ordered Cd0.125Zn0.875Se0.25Te0.75 (space group Pmm2, #25), neutral missing zinc atom (site 5 of 5), 32-atom supercell by DFT-HSE06 => calculated largest gap near EF 1.880 eV, calculated E_LUMO − E_HOMO 0.000 eV
K2ZnGe2O6 (space group C2221, #20), aluminum dopant on a zinc site, 1-in-4 replacement by r2SCAN+SOC => calculated largest gap near EF 3.522 eV, calculated E_LUMO − E_HOMO 0.000 eV
ordered Hg0.375Zn0.625S0.5Se0.5 (space group Pm, #6) by SCAN0 => calculated largest gap near EF 2.162 eV, calculated E_LUMO − E_HOMO 2.162 eV
SrCa2WN4 (space group Pmn21, #31), neutral missing strontium atom, 32-atom supercell by DFT-HSE06 => calculated largest gap near EF 2.735 eV, calculated E_LUMO − E_HOMO 0.170 eV, net μ_spin per cell 2 Bohr magnetons, maximum atom-resolved spin moment 0.427 Bohr magnetons
In2BP3 (space group I-4m2, #119), zinc dopant on an indium site, 1-in-10 replacement by DFT-HSE06 => calculated largest gap near EF 0.910 eV, calculated E_LUMO − E_HOMO 0.000 eV
sulfur (space group P212121, #19), neutral single vacancy (site 2 of 4), 32-atom supercell by HSE06+D3(BJ) => calculated largest gap near EF 2.821 eV, calculated E_LUMO − E_HOMO 2.821 eV; vs observed: undoped S (Fddd): band gap 2.5 eV
beta-cristobalite silica (space group I-42d, #122), selenium dopant on an oxygen site, 1-in-16 replacement by WC => calculated largest gap near EF 4.586 eV, calculated E_LUMO − E_HOMO 4.586 eV; vs observed: undoped SiO2 (amorphous, fused silica): band gap 9.0 eV (298 K)
ordered AlP0.5Sb0.5 (space group R3m, #160), tellurium dopant on an antimony site (site 2 of 2), 1-in-8 replacement by DFT-HSE06 => calculated largest gap near EF 0.973 eV, calculated E_LUMO − E_HOMO 0.000 eV
BaLaNO (space group Pmc21, #26), neutral missing nitrogen atom, 32-atom supercell by DFT-PBEsol => calculated largest gap near EF 0.619 eV, calculated E_LUMO − E_HOMO 0.000 eV
Ag2AuGaF6 (space group C2/m, #12), neutral antisite gold on the silver sublattice, 30-atom supercell by DFT-r2SCAN => calculated largest gap near EF 1.132 eV, calculated E_LUMO − E_HOMO 1.132 eV
Bi3SbSe3 (space group P21/m, #11), magnesium dopant on a bismuth site (next to 1 Sb and 5 Se), 1-in-12 replacement by DFT-HSE06 (remark: doubtful: the cells may differ in a second way, such as a distortion that only some of them made, so their differences needn't come from the stated change) => calculated largest gap near EF 0.808 eV, calculated E_LUMO − E_HOMO 0.000 eV
chalcopyrite cadmium germanium arsenide (space group I-42d, #122) by HSEsol => calculated largest gap near EF 0.356 eV, calculated E_LUMO − E_HOMO 0.356 eV; vs observed: band gap 0.53 eV
half-Heusler VCoGe, phosphorus dopant on a germanium site, 1-in-8 replacement by r2SCAN+rVV10 (remark: doubtful: the run may have ended in a false, metastable or unconverged electronic or spin state) => calculated largest gap near EF 0.677 eV, calculated E_LUMO − E_HOMO 0.000 eV
ScInF4 (space group P-1, #2), titanium dopant on a scandium site, 1-in-6 replacement by DFT (LDA) (remark: doubtful) => calculated largest gap near EF 2.200 eV
SrBi2O4 (space group C2/m, #12) by ωB97X => calculated largest gap near EF 8.566 eV, calculated E_LUMO − E_HOMO 8.566 eV
KLaGeS4 (space group P21) by PBEsol+D3(BJ) => calculated largest gap near EF 2.372 eV, calculated E_LUMO − E_HOMO 2.372 eV; vs observed: band gap 3.4 eV (monoclinic)
Be2Cd5GaSe8 (space group P1, #1), near configuration by DFT-PBEsol => calculated largest gap near EF 0.728 eV, calculated E_LUMO − E_HOMO 0.728 eV
chromium(III) oxychloride, nitrogen dopant on an oxygen site in a sheet, x_N = 12.5% by DFT-PBEsol => calculated largest gap near EF 0.546 eV, calculated E_LUMO − E_HOMO 0.000 eV
Tl2ZrBr6 (space group R-3, #148), niobium dopant on a zirconium site, 1-in-4 replacement by evGW0@r2SCAN => calculated largest gap near EF 1.842 eV, calculated E_LUMO − E_HOMO 1.710 eV
Hf4ZrSSe9 (space group P3m1), neutral Zr-on-Hf antisite (site 3 of 4), 45-atom cell by DD-RSH-CAM => calculated largest gap near EF 1.111 eV, calculated E_LUMO − E_HOMO 1.111 eV
ordered AlAs0.4Sb0.6 (space group R3m, #160), neutral missing aluminum atom (site 5 of 5), 40-atom supercell by DD-r2SCANH (remark: doubtful: the moment doesn't fit the electron count, so bands are partly filled on this k-mesh) => calculated largest gap near EF 0.497 eV, calculated E_LUMO − E_HOMO 0.000 eV, net μ_spin per cell 1.496 Bohr magnetons, maximum atom-resolved spin moment 0.338 Bohr magnetons
Pb5SnS5Se (space group Pm, #6), neutral antisite selenium on the sulfur sublattice (site 5 of 5), 24-atom supercell by DFT-HSE06 => calculated largest gap near EF 0.476 eV, calculated E_LUMO − E_HOMO 0.476 eV
γ-indium monoselenide, tantalum dopant on a selenium site (site 2 of 2), 1-in-14 replacement by LC-ωPBE (remark: doubtful) => calculated largest gap near EF 5.131 eV, calculated E_LUMO − E_HOMO 5.131 eV; vs observed: undoped InSe (rhombohedral, R3m): band gap 1.32 eV (indirect)
Mg3Cd3Se2Te4 (space group P3m1), V substituting for Cd (site 1 of 3), 1 in 9 by r2SCANh => calculated largest gap near EF 1.799 eV, calculated E_LUMO − E_HOMO 1.799 eV, net μ_spin per cell 3 Bohr magnetons, maximum atom-resolved spin moment 2.585 Bohr magnetons